Calculated properties

We ran r2SCAN's bands with HSE06's correction to the gap (with spin-orbit coupling) on HfS2 (hafnium disulfide) (P63mc) (temperature: 600, doping: 21) and found that its computed Eg with SOC (negative values indicate band overlap) is 1.93 eV. We ran r2SCAN's bands with HSE06's correction to the gap (with spin-orbit coupling) on SnS2 (tin disulfide) (I-42d) (temperature: 600, doping: 20) and found that its computed Eg with SOC (negative values indicate band overlap) is 2.78 eV. We ran r2SCAN's bands with HSE06's correction to the gap (with spin-orbit coupling) on KBaP (potassium barium phosphide) (F-43m) (temperature: 300, doping: 20) and found that its computed Eg with SOC (negative values indicate band overlap) is 1.78 eV. When TlInSe2 (thallium indium diselenide) (R3m) (temperature: 600, doping: 19) is calculated with r2SCAN's bands with HSE06's correction to the gap (with spin-orbit coupling), the computed Eg with SOC (negative values indicate band overlap) is 0.67 eV. When KAuTe (potassium gold telluride) (Pmma) (temperature: 600, doping: 20) is calculated with r2SCAN, the computed Eg with SOC (negative values indicate band overlap) is 0.93 eV. When Li2BaMg2Si2 (lithium barium magnesium silicide) (R-3m) (temperature: 300, doping: 20) is calculated with r2SCAN, the computed Eg with SOC (negative values indicate band overlap) is -0.12 eV. We ran r2SCAN's bands with HSE06's correction to the gap (with spin-orbit coupling) on Tl3TaSe4 (thallium tantalum selenide) (I-43m) (temperature: 600, doping: 21) and found that its computed Eg with SOC (negative values indicate band overlap) is 2.34 eV. When UO2Br2 (uranyl bromide) (I4/mmm) (temperature: 600, doping: 20) is calculated with r2SCAN's bands with HSE06's correction to the gap (with spin-orbit coupling), the computed Eg with SOC (negative values indicate band overlap) is 1.67 eV.